HSE predicts that an N-vacancy–2H complex near the interface of a Si3N4 overlayer on the polar Al0.25Ga0.75N faces (1.4 Å into Al0.25Ga0.75N from its metal-face (0001) plane, which forms interface 1 with Si3N4) (remark: one site in one model; not checked against measurements) has a binding energy (positive if bound) relative to 2 separate atoms of interstitial H 5.8 Å into the Al0.25Ga0.75N (Fermi level at the CBM of Al0.25Ga0.75N) of 1.40 eV.